a-InGaZnO4 at a low density of 5.53 g/cm³, O atom (bonded to 2 In, 1 Ga and 2 Zn; to 1 In, 1 Ga and 2 Zn without the defect; 2.51 Å from the defect) at an O vacancy holding one H (charge -1; as H on metal; the missing O was bonded to 3 In and 1 Ga; nearest metals Ga at 2.0 Å, In at 2.2 Å, In at 2.3 Å, In at 2.7 Å and In at 3.0 Å)
functional: r²SCAN
remark: such values missed their lab check; a learned potential made the glass; metals trap two of the electrons, and in HSE06 such forms are almost never as stable as charge +1
nuclear quadrupole coupling constant C_Q of ¹⁷O: -0.88 MHz
quadrupolar asymmetry parameter ηQ: 0.60